Simulation summary

HSE06 gives 4H-zinc sulfide in #186 (uniaxial ε_[1-100] = -3%, ε_⊥ = 0) a calculated band-gap energy of 3.3 eV. As measured, unstrained ZnS (4H, P63mc) has a band gap of 3.85 eV. r2SCAN gives trigonal InAl3AsSb3 in #156 (in the GaAl3AsSb3 lattice) a calculated band-gap energy of 0.8 eV.